According to r²SCAN+rVV10//rev-vdW-DF2, HCHO adsorbed on Rh(111) (remark: the same calculation in rev-vdW-DF2 missed its lab check; the slab's lower magnetic state isn't used) has an adsorption energy ΔE_ads (exothermic negative) of -1.40 eV and a formation energy relative to CH4(g), H2O(g) and H2(g) of 1.21 eV.
According to B3LYP-D4/C-PCM, the Si(NHSiH3)(OH)2-NHSiH3 cluster model of silicon nitride at the third transition state of H3PO4-mediated Si–N bond hydrolysis in water (3 further explicit waters, etchant at 1 mol/L, associative path; at this point: H transfer) has a Si-N bond distance (bond to the leaving group) of 2.063 Å and a magnitude of the imaginary wavenumber of 841 1/cm.